HfK₂MgTe₄ (No. 121); r2SCAN meta-GGA; me*: 1.03 m_e
Cl₆Fr₂ScTl (No. 225); r2SCAN meta-GGA (remark: doubtful); me*: 2.02 m_e
ordered Cs₀.₂₅K₀.₂₅Rb₀.₅MgP (No. 107); r2SCAN+D3(BJ)-ATM+SOC; me*: 0.44 m_e
HfO₈SiSn₂ (No. 44); HSE06 hybrid DFT; me*: 0.31 m_e
HfS₂Se₄Sn₂ (No. 156); HSE06+D3(BJ); me*: 0.43 m_e
AgCl₆Na (No. 148); rev-vdW-DF2; me*: 2.65 m_e
Cl₂F₄K₂S (No. 87); GGA-PBEsol (remark: doubtful); me*: 1.33 m_e
H₄Na₄SSe₂Te (No. 8); optPBE-vdW; me*: 0.30 m_e
RbLiBr2 (Immm); r2SCAN+SOC; me*: 0.39 m_e
Nb2S5 (C2/c); vdW-DF2; me*: 0.24 m_e
CsF₆KPb (No. 156); vdW-DF-C09; me*: 0.92 m_e
F₃GeK (No. 11); mBJ (remark: doubtful); me*: 2.70 m_e
BrCs₃F₂ (No. 164); r2SCAN meta-GGA; me*: 0.42 m_e
CaLiRbTe₂ (No. 119); GGA-PBEsol; me*: 0.56 m_e
RbAgF2 (R-3m); vdW-DF2; me*: 0.93 m_e
O₇Sn₂Sr₃ (No. 65); GGA-PBEsol; me*: 0.28 m_e
BiBr₆Na₂Rb (No. 146); PBEsol+D3(BJ); me*: 1.18 m_e
Cl₆Na₂RbY (No. 146); GGA-PBEsol; me*: 4.33 m_e
Hf₂PtS₈Sn (No. 156); r2SCAN+rVV10; me*: 0.56 m_e
Ag₂SrTe₂ (No. 139); DFT-LDA; me*: 0.08 m_e
Cu₂HgS₄Si (No. 7); vdW-DF-cx; me*: 0.16 m_e
HfO₄Zn₂ (No. 55); r2SCAN meta-GGA; me*: 0.33 m_e
O₄PtSr₃ (No. 139); r2SCAN meta-GGA; me*: 0.77 m_e
MgTe₆Zn₅ (No. 25); N12; me*: 0.10 m_e